SnGeSeTe (space group No. 6), free-standing 2D crystal, layer number N = 1 / rev-vdW-DF2 / electron effective mass 1.46 electron masses
YScAl2O6 (space group R32) / r2SCAN / electron effective mass 4.75 electron masses
GaBAs2 (space group No. 115) / PBE / electron effective mass 0.25 electron masses
CdMnBr2Cl2, free-standing 2D crystal / PBEsol (remark: doubtful) / electron effective mass 0.81 electron masses
triarsenic acid (space group No. 2), free-standing 2D crystal, layer number N = 1 / r2SCAN+D4 / electron effective mass 0.73 electron masses
Ca2SiCO6 (space group No. 155) / PBE / electron effective mass 0.72 electron masses
HfZrS4 (space group P2/m), sheet, 1 layer / GLLB-SC (remark: doubtful) / electron effective mass 0.44 electron masses
In3Ga5Se8 (space group Cm) / PBE+D3(BJ) / electron effective mass 0.09 electron masses
KNaTa2O6 (space group No. 146) / BLYP / electron effective mass 3.28 electron masses
KRbSn2O3 (space group No. 166) / LDA / electron effective mass 0.23 electron masses
MgPb4SnSe5S (space group No. 6) / GLLB-SC / electron effective mass 0.16 electron masses
Al3In3P5As (space group P1) / PBE / electron effective mass 0.15 electron masses
Sn2Ge2Se3S5, free-standing 2D crystal / PBEsol / electron effective mass 0.37 electron masses
Sb2SSeTe (space group No. 160) / r2SCAN+D4 / electron effective mass 0.14 electron masses
In2AlGaO6 (space group R3) / PBE / electron effective mass 0.24 electron masses
Mg2GeSiN4 (space group Pc) / GLLB-SC / electron effective mass 0.33 electron masses
SiGeCO6 (space group No. 3) / r2SCAN / electron effective mass 0.62 electron masses
YScCl6 (space group No. 146) / GLLB-SC (remark: doubtful) / electron effective mass 2.96 electron masses
SnPtS4 (space group No. 12) / GLLB-SC / electron effective mass 0.42 electron masses
Cu8O2SeS (space group No. 216) / AM05 / electron effective mass 0.53 electron masses
GaAlS3 (space group No. 9) / PBEsol / electron effective mass 0.30 electron masses
CdSnMoO6 (space group No. 149) / PBE (remark: doubtful) / electron effective mass 0.78 electron masses
Ca2ScVO6 (space group I4/m) / PBEsol / electron effective mass 0.94 electron masses
Mg2HfSiAs4 (space group I-4) / PBEsol / electron effective mass 0.43 electron masses
cesium hexachlorostannate(IV) (space group No. 139) / PBEsol / electron effective mass 0.55 electron masses
Al3InGa4O12 (space group P-3m1) / PBE / electron effective mass 0.30 electron masses
MgV2O6 (space group Amm2) / r2SCAN (remark: doubtful) / electron effective mass 1.98 electron masses
6R-PbI2 (space group R-3m), sheet, 3 layers / revPBE+D3(BJ) / electron effective mass 0.27 electron masses
WS2 (space group P63/mmc), sheet, 4 layers / rev-vdW-DF2 / electron effective mass 0.55 electron masses
ZnIn2Te4 (space group I-42m) / PBE+D3(BJ) / electron effective mass 0.08 electron masses
K8SnSi3O12 (space group Pm) / PBEsol / electron effective mass 0.49 electron masses
Ga4AlAs5 (space group No. 160) / PBE / electron effective mass 0.02 electron masses